[rev-vdW-DF2] the reaction HCOOH* → HCO* + OH* on Ru(10-15) precovered with 1.2 chd per nm², 1.69 nm² cell, chd: 1,3-cyclohexadiene (remark: this method missed its lab check on clean surfaces' barriers; the clean surface's cell may differ in width): energy of the transition state less that on the clean surface, both relative to the gas = 0.18 eV
[RPBE on rescaled rev-vdW-DF2 geometries] Si-terminated TaSi2(10-12) surface with one Si atom at 0.4 Å depth replaced by Pd (remark: the same calculation in rev-vdW-DF2 missed its lab check on pure metals): substitution energy (Pd taken from solid Pd, Si returned to solid Si) = 0.39 eV, segregation energy (from the like site 4.2 Å deep, negative if this site is favored) = -0.80 eV
[r2SCAN+rVV10] amorphous SiOCN with 11% H (modelled as Si40O40N18C10H14), reaction Si-O + HBr → Si-Br + H-O of one molecule with one Si-O bond, at one 1.63 Å bond picked for a low transition state, with the attacked Si bonded to 4 O, and the leaving O to 2 Si at an angle of 156° to the bond (remark: the glass is a bond-switching model): calculated gap of the cell at Γ (before the molecule comes) = 4.68 eV, calculated gap of the cell at Γ (with the molecule beside it, before it reacts) = 4.67 eV, calculated gap of the cell at Γ (at the transition state) = 4.52 eV, calculated gap of the cell at Γ (in the product) = 4.62 eV
[r2SCAN] amorphous Ga-Zn oxide (Ga:Zn = 5:1), O atom (bonded to 3 Ga; 2.27 Å from the defect) at an O vacancy (charge 0; the missing O was bonded to 3 Ga; nearest metals Ga at 1.5 Å, Ga at 1.5 Å, Ga at 2.4 Å, Ga at 2.9 Å and Ga at 3.3 Å) (remark: such values missed their lab check; a learned potential made the glass): quadrupole coupling C_Q of ¹⁷O = 4.39 MHz, field-gradient asymmetry η = 0.44
[r2SCAN] SiC (silicon carbide) in F-43m, No. 216, under (110)[1-10] shear, all other stress components relaxed: strain normal to the plane (at 42% shear strain) = -7.6 %, strain normal to the plane (at 45.5% shear strain) = -8.4 %, strain normal to the plane (at 49% shear strain) = -9.2 %, strain normal to the plane (at 52.5% shear strain) = -9.8 %, strain normal to the plane (at 56% shear strain) = -10.0 %
[PBEsol on rescaled r2SCAN geometries] Os2Al3 in I4/mmm, free-standing 0.99 nm diameter [110] nanowire, 25 atoms per repeat, as Al15Os10 (remark: partly reconstructed from the ideal cut; functionals differ widely on its moments): largest atomic magnetic moment = 0.00 μB
[rev-vdW-DF2] α-cristobalite SiO2(101) with 4.9 single silanols per nm², band of the antisymmetric Si-O stretch of O bonded to C and Si (mixed with the O-C stretch of CH3 bonded to O; one mode per cell) at the reacting site after the step O-H* + SiPh(OMe)3 → O-SiPh(OMe)2* + MeOH, 1.6 nm² cell (remark: not checked against measurements; the product may have lower forms): infrared intensity (per cell, field normal to the surface) = 2.7 km/mol
[ωB97X-D3(BJ)] an intermediate of the gas-phase ligand exchange TiBr4 + TiCl4 → TiBr3Cl + TiBrCl3, singlet, with both the old and the new bonds: Ti-Br distance (bond that the reaction forms) = 2.54 Å, Ti-Br Mayer bond order (bond that the reaction forms) = 0.68